r2SCAN+rVV10//rev-vdW-DF2 predicts that the dissociation of adsorbed Al(N(CH3)2)Cl2 into adsorbed Al(N(CH3)2)Cl and Cl on Al/Rh-terminated RhAl(110) (remark: this method puts whole depositions too far uphill) has a reaction energy E_rxn, non-interacting separate adsorbates of -0.16 eV.
PBE0-D3(BJ)/SMD//B3LYP-D4 predicts that the cleavage of the Si–N bond of the silicon nitride cluster model Si(NH2)2(OH)-NHSiH3 by HF in aqueous solution (extra explicit waters: 3, etchant: 1 M, mechanism: associative) (remark: this method missed its lab check) has a ΔG of the reactant complex vs. separated reactants (25 °C) of -11.2 kJ mol⁻¹, a free energy of the Si–O bond-forming transition state TS1 relative to the isolated reactants at 25 °C of 22.1 kJ mol⁻¹, a Gibbs free energy at 25 °C of adduct intermediate Int1 referenced to the infinitely separated reactants of -1.5 kJ mol⁻¹, a Gibbs energy ΔG of the 2nd intermediate (addition complex) relative to the infinitely separated reactants at 25 °C of -10.9 kJ mol⁻¹, a ΔG‡ of TS3 (step with 3 H transfers) with respect to the separated reactants at 25 °C of 5.0 kJ mol⁻¹ and a Gibbs energy ΔG at 25 °C of the third intermediate (an adduct) referenced to infinitely separated reactants of -48.9 kJ mol⁻¹.
ωB97M-V//ωB97X-D3(BJ) predicts that gaseous SF4Cl (name: chlorotetrafluorosulfur) has a Cl 3p contribution to the orbital occupied by the extra electron at the optimized anion geometry of 66 %, a F 2p contribution to the orbital occupied by the extra electron at the optimized anion geometry of 14 %, a S 3s contribution to the orbital occupied by the extra electron at the optimized anion geometry of 9 %, a S 3p contribution to the orbital occupied by the extra electron at the optimized anion geometry of 9 % and a root-mean-square orbital radius r_rms of the excess electron (relaxed anion) of 1.8 Å.
LAK on r2SCAN geometries predicts that an In atom (with a share of the trapped electrons; neighbours O at 2.10, 2.14 and 2.15 Å; nearest metal In at 2.87 Å; 3.4 Å from the defect) at interstitial H (charge -1; as a hydroxyl; nearest metals Ga at 2.4 Å, Ga at 2.4 Å, Zn at 2.6 Å, Zn at 3.1 Å and Zn at 3.1 Å) in amorphous InGaZnO4 (a-InGaZnO4) (remark: such values missed their lab check, which had only other elements; a learned potential made the glass; metals trap two of the electrons, and in HSE06 such forms are almost never as stable as charge +1; includes a lasting rearrangement of the glass) has a C_Q(¹¹⁵In) of -233 MHz and an asymmetry ηQ of the quadrupole coupling tensor of 0.33.
RPBE predicts that S at an Co lattice site, (0001)⟨11-20⟩ edge dislocation, in Co (P63/mmc) (1/3⟨11-20⟩(0001) slip system, line direction ξ = ⟨1-100⟩, 1 defect per 8.7 Å of line length) (remark: the same calculation in r2SCAN missed its lab check in other metals) has a binding energy to the dislocation (positive = attractive) of 0.42 eV.
ωB97X-D3(BJ) predicts that the gas-phase protolysis Pt(CH3)3Cp + HCl → Pt(CH3)2CpCl + CH4 has an entropy change at 298 K and 1 bar from the separated reactants to the singlet activated complex of step 2 of 2 of -155.9 J/(mol K) and a ZPE correction to the TS enthalpy relative to the isolated reactants (singlet surface, step 2 of 2) of 10.9 kJ mol⁻¹.
harmonic transition-state theory on rev-vdW-DF2 predicts that the reaction of adsorbed Si3H8 with adsorbed F to form adsorbed SiH3SiH2SiH2 and adsorbed HF on the (110) surface of CsCl-structured RuSi terminated by both Ru and Si (remark: this method missed its lab check on barriers; an adsorbate has partly split) has a log10 of the reverse rate constant in s⁻¹ at 300 °C, per site at unit coverages of 8.5.
r2SCAN on r2SCAN+rVV10 geometries predicts that an Al atom (bonded to 4 Mo of the surface) of the adsorbed product of the step AlMe* → Al* + Me* (earlier: AlMe3 monomer dissociates at its bond to Me, then the fragment gives Me to the face) on pristine Mo(110) (θ = 0.89 nm⁻²) (remark: the product may have lower forms) has a Bader effective charge of aluminum in the ground state of 0.52 e, a QTAIM charge of Al in the presence of the core hole, including the hole's charge of -0.42 e and an adsorbate Bader electron gain in the core-hole state (overstates charge transfer) of 1.92.
GGA-PBEsol predicts that wurtzite-type GaN with calcium substituted on 12.5% and zirconium on 12.5% of the cation sites (zero stress, one Ga36Ca6Zr6N48 special quasirandom structure (SQS), single-domain) (remark: the same calculation in r2SCAN+rVV10 missed its lab check) has a piezoelectric strain constant d33 of 9.9 pm/V, a piezoelectric strain constant d31 of -4.1 pm/V, a piezoelectric strain constant d15 of -4.0 pm/V and a thin-film piezoelectric coefficient d33,f along c, substrate-clamped of 6.16 pm/V.
HSE06 on r2SCAN geometries gives an O atom (neighbours Ga at 1.85 Å (which has 5 O), Zn at 2.01 Å (5 O), In at 2.20 Å (5 O), In at 2.26 Å (6 O); 2.84 Å from the defect) at an O vacancy (charge +1; the missing O was bonded to 2 In and 2 Ga; nearest metals Ga at 1.9 Å, In at 2.0 Å, In at 2.6 Å, Ga at 2.7 Å and Zn at 3.0 Å) in amorphous indium gallium zinc oxide with an atomic ratio of In:Ga:Zn = 2:3:1 (remark: not checked against measurements; a learned potential made the glass; this form is never the stable one in HSE06) a ¹⁷O isotropic hfcc of -45.6 MHz, an oxygen-17 principal hyperfine parameter A of smallest magnitude of -34.5 MHz, an intermediate-magnitude principal value of the ¹⁷O hyperfine tensor of -34.6 MHz and an oxygen-17 principal hyperfine parameter A of largest magnitude of -67.7 MHz.
r²SCAN gives Cu (Fm-3m) (under [110] uniaxial compressive stress) (remark: past the first instability in r2SCAN) a transverse strain ε⊥ orthogonal to [001] and the load under an applied compressive strain of 8% of -0.7 %, a transverse strain ε⊥ orthogonal to [001] and the load under an applied compressive strain of 10% of -1.0 %, a transverse strain ε⊥ orthogonal to [001] and the load under an applied compressive strain of 12% of -0.9 %, a transverse strain ε⊥ orthogonal to [001] and the load under an applied compressive strain of 14% of -1.0 %, a transverse strain ε⊥ orthogonal to [001] and the load under an applied compressive strain of 16% of -0.7 % and a transverse strain ε⊥ orthogonal to [001] and the load under an applied compressive strain of 18% of -0.7 %.
r2SCAN-D4//ωB97X-D3(BJ) predicts that ion-pair production in the gas phase (e + SiH2Br2 → SiH2Br⁺ + Br⁻ + e) (remark: not checked against measurements) has a thermochemical onset at 0 K of 8.47 eV.